PET-MAD-S 1.6 (machine-learned potential) run on Ga2In3ZnRh8Ti2 (I4/mmm) finished: bulk modulus = 176 GPa
HSE06 hybrid DFT run on Ga5AuTe8 (P-42m), Bi atom occupying a Te lattice site (Bi_Te) (next to 1 Au and 2 Ga), x_Bi = 12.5% finished: calculated gap between filled and empty levels = 0.000 eV
MACE-MPA-0 (machine-learned potential) run on hexagonal InGaO3 (P63/mmc), Lu substituting for In, 1 in 6 finished: substitution energy = -5.23 eV
HSE06 hybrid DFT run on BaMnF4 (Cmc21), (010) surface, 15.1 Å film (remark: not the ground state) finished: net magnetic moment = 0.83 μB/atom
DFT (PBEsol) run on MoNb6HfN8 (Pmm2), Ta atom occupying a Nb lattice site (Ta_Nb) (site 3 of 6), substitution level 1/12 finished: substitution energy = 0.09 eV
r2SCAN meta-GGA run on In2AlN3 (P3m1), neutral Al vacancy (site 2 of 2), 36-atom cell finished: net spin moment of the cell = 2.998 μB, largest spin moment on one atom = 0.562 μB
HSE06 hybrid DFT run on Ir2NbTiY (I-4m2), Ni atom occupying an Ir lattice site (Ni_Ir), substitution level 1/10 (remark: doubtful: it includes the strain energy of another functional's geometry) finished: substitution energy = 1.72 eV
r²SCAN+SOC run on SnSiGe2 (P-4m2), C substituting for Ge (next to 4 Si), 1 in 16 finished: substitution energy = 2.15 eV
DFT (PBEsol) run on BiPdCa, (100) surface slab, thickness ≈ 11 Å, indices referred to the ordered cell, Zn substituted for the outermost Bi finished: mean distance to the nearest neighbour = 2.742 Å, height between the outermost atoms = 10.48 Å, distance from a replaced site to the nearest atom of the rest of the film = 2.499 Å
TM run on Ir6CrTi (P4/mmm), neutral Cr vacancy defect (v_Cr), calculated in a cell of 32 atoms finished: density of states within about 0.4 eV of the Fermi level = 0.831 states/eV per atom, spin polarisation near the Fermi level = 12.50 %, net spin moment of the cell = 1.434 μB, largest spin moment on one atom = 1.096 μB
r2SCAN meta-GGA run on ScRh2CoB (P4/mmm), neutral Sc-on-Co antisite, 30-atom cell finished: density of states within about 0.4 eV of the Fermi level = 0.350 states/eV per atom, spin polarisation near the Fermi level = -31.61 %, net spin moment of the cell = 3.722 μB, largest spin moment on one atom = 1.124 μB
HSE06 hybrid DFT run on rutile VO2 (P42/mnm), Mo substituting for V, 1 in 8 finished: net spin moment of the cell = 9 μB, largest spin moment on one atom = 1.610 μB
vdW-DF-C09 run on InAgSe2 (R3m) finished: calculated band gap = 0.00 eV; vs expt.: InAgSe2 (chalcopyrite, I-42d): band gap 1.2 eV (direct)
r2SCAN meta-GGA run on Sn4AuCo (P4/mmm) finished: lattice constant a = 4.479 Å, lattice constant c = 6.623 Å, density = 9.133 g/cm³, mean distance to the nearest neighbour = 2.733 Å, shortest distance between two atoms = 2.706 Å
PET-MAD-S 1.6 (machine-learned potential) run on Ag2O3 (Fdd2), Hf substituting for Ag, 1 in 12 finished: substitution energy = -10.63 eV
DFT-LDA run on Cu2Ag4Au2Al (Cm) (remark: doubtful: it includes the strain energy of another functional's geometry) finished: formation energy = -0.04 eV/atom